Compound	Theory	Remark	Segregation energy from the same defect in bulk IrAl (negative if bound) [eV]
N interstitial diffusion within the plane of the Σ3 (112)[1-10] symmetric tilt GB in CsCl-type IrAl	DFT (r2SCAN)	not checked against measurements	-1.94